## aqueous-phase reaction between Si(CH$_{3}$)$_{2}$(OSiH$_{3}$)(CH$_{2}$CH$_{2}$CF$_{3}$) and HF forming SiF(CH$_{3}$)$_{2}$(CH$_{2}$CH$_{2}$CF$_{3}$) and SiH$_{3}$(OH), solutes in molecular (undissociated) form, 1 M in pure water, implicit solvation only
ωB97M-V/SMD//B3LYP-D4 results
remark: checked against only a few measurements; the continuum hydrates HF too weakly
ΔG of reaction (25 °C): -33.1 kJ mol⁻¹
electronic reaction energy: -28.2 kJ mol⁻¹

## aqueous-phase reaction between HOCl and GeH(OH)(SiH$_{3}$)$_{2}$ forming HCl and GeH(OH)(SiH$_{3}$)(OSiH$_{3}$), solutes in molecular (undissociated) form, 1 M in pure water, implicit solvation only
ωB97M-V/SMD//B3LYP-D4 results
remark: checked against only a few measurements
ΔG of reaction (25 °C): -362.3 kJ mol⁻¹
electronic reaction energy: -367.7 kJ mol⁻¹